First-principles data

| compound | space group | system | theory | remark | result |
|---|---|---|---|---|---|
| Y-Zn-Ga compound YZn2Ga2 | No. 139 | external pressure of 3 GPa | DFT-PBEsol | - | volume per atom 17.0 Å³/atom |
| BAl4As4Sb | Imm2 | - | PET-MAD-S 1.6+D3(BJ) (machine-learned potential) | - | bulk modulus B 74 GPa |
| Co3ZnAl2 | P4/mmm | - | DFT-PBEsol | - | C33 294.9 GPa; C44 150.4 GPa; VRH Poisson's ratio 0.247; isotropic aggregate VP 6.913 km s⁻¹; isotropic aggregate VS 4.008 km s⁻¹; θD^el 591.1 K |
| magnesium zinc oxide (Mg4Zn3O7) | No. 139 | under biaxial strain of -3% in the (001) plane | DFT-r2SCAN | - | volume per atom 9.2 Å³/atom |
| ZrNbGe2Sb2 | P4mm | -2% biaxial strain in the (001) plane | DFT-PBEsol | without LO-TO splitting | highest-frequency Γ mode without LO–TO splitting 248 cm^-1 |
| Sr-Ag compound Sr2Ag | No. 58 | - | DFT-PBEsol | - | θD^el 134.8 K |
| Cd4S2SeTe | P4mm | - | LAK | - | ΔHf -0.63 eV per atom |
| L21 GdPd2In | - | - | DFT-HSE06 | - | lowest optical phonon frequency at Γ (imaginary shown as negative) 62.38 cm^-1 |
| lead tin sulfide (Pb3SnS4) | No. 12 | under biaxial strain of -0.75% in the (001) plane | HSE03 | - | computed minimum direct band gap 0.347 eV |
| In2Ga2N3As | No. 25 | under biaxial strain of +3.6% in the (010) plane | PET-OMAD-S (machine-learned potential) | - | lowest optical phonon frequency at Γ (imaginary shown as negative) 60.79 cm^-1 |
| magnesium lead sulfide (Mg2Pb3S5) | No. 166 | +1% [1-100] uniaxial strain | DFT-r2SCAN | - | lowest optical phonon frequency at Γ (imaginary shown as negative) 36.31 cm^-1 |
| Mg-Zr-Ni compound MgZrNi2 | No. 225 | shear strain of +0.75% between the [001] and [110] directions | DFT-r2SCAN | - | lowest optical phonon frequency at Γ (imaginary shown as negative) 116.7 cm^-1 |
| Mg-Y-Sn compound MgYSn2 | No. 123 | shear strain of +2.25% between the [001] and [110] directions | DFT-HSE06 | - | computed band gap 0.00 eV |
| Sc2AsO | No. 166 | - | DFT-HSE06 | doubtful: it includes the strain energy of another functional's geometry | ΔHf -2.04 eV per atom |
| Ga3AlAs2P2 | No. 35 | - | DFT-PBEsol | - | lowest optical phonon frequency at Γ (imaginary shown as negative) 79.17 cm^-1; average κL at 300 K 29.42 W m-1 K-1; orientation-averaged phonon thermal conductivity at 300 K for isotopically pure material 30.00 W m-1 K-1 |
| CuAsN2 | I-42d | - | PET-OMAD-S (machine-learned potential) | - | lowest optical phonon frequency at Γ (imaginary shown as negative) 90.23 cm^-1; average κL at 300 K 6.119 W m-1 K-1; in-plane (⊥ c) lattice thermal conductivity at 300 K 5.574 W m-1 K-1; c-axis lattice thermal conductivity at 300 K 7.209 W m-1 K-1; orientation-averaged phonon thermal conductivity at 300 K for isotopically pure material 6.150 W m-1 K-1 |
| titanium germanide (Ti3Ge) | No. 63 | - | r²SCAN+rVV10 | - | volume per atom 15.8 Å³/atom |
| Zr-Co-Cu compound Zr2Co2Cu | No. 71 | - | DFT-r2SCAN | - | lowest optical phonon frequency at Γ (imaginary shown as negative) 133.0 cm^-1 |
| SbSO | I4/mmm | -1% uniaxial strain along [110] | DFT-PBEsol | - | volume per atom 17.0 Å³/atom |
| rubidium scandium chloride (RbSc2Cl7) | No. 65 | under biaxial strain of -3% in the (001) plane | r²SCAN+D3(BJ) | - | energy difference ΔE with respect to the unstrained lattice 17.07 meV/atom; average in-plane stress (tensile positive) -3.755 GPa |
| In4NPAs2 | No. 156 | +3% (10-10) biaxial strain, out-of-plane dimension fixed | DFT-r2SCAN | without LO-TO splitting | highest-frequency Γ mode without LO–TO splitting 471 cm^-1 |
| InGa3PBi3 | No. 156 | - | DFT-r2SCAN | - | ΔHf -0.01 eV per atom |
| In2B2P3Sb | No. 160 | - | DFT-PBEsol | - | electronic density of states near the Fermi level (within about 0.2 eV) 0.037 states/eV per atom; VRH shear modulus G 43.05 GPa; polycrystalline Young's modulus (Hill) 110.1 GPa; C11 131.9 GPa; C12 50.65 GPa; C13 45.50 GPa |
| SrCdSi | I-4m2 | on the lattice of SrAgSi | rev-vdW-DF2 | - | electronic density of states near the Fermi level (within about 0.2 eV) 0.524 states/eV per atom |
| ScGa2AlN4 | P3m1 | -4.5% biaxial strain in the (0001) plane, other dimensions held | DFT-HSE06 | - | computed minimum direct band gap 4.231 eV |
| In2Al2P3N | No. 25 | - | vdW-DF-C09 | - | computed minimum direct band gap 0.573 eV |
| HgBeZn2S2Se2 | P2 | +4.5% shear strain between [001] and [010] | GW (G0W0@HSE06) | - | computed minimum direct band gap 2.416 eV |
| Fe-Ir compound Fe4Ir | No. 87 | +3% [110] uniaxial strain | DFT-HSE06 | - | net spin moment 2.61 μB per atom |
| AgHg2BSe2S2 | Pmn21 | - | DFT-HSE06 | - | computed band gap 1.21 eV |
| scandium tungsten boride (Sc2WB6) | No. 191 | - | PET-OMAD-S (machine-learned potential) | - | lowest optical phonon frequency at Γ (imaginary shown as negative) 210.5 cm^-1 |
| Rb2Cs2OBr2 | I4/mmm | - | vdW-DF2 | - | ΔHf -1.68 eV per atom |
| CaPtSiGe2 | No. 107 | under biaxial strain of +2.4% in the (110) plane | WC | - | electronic density of states near the Fermi level (within about 0.2 eV) 0.330 states/eV per atom |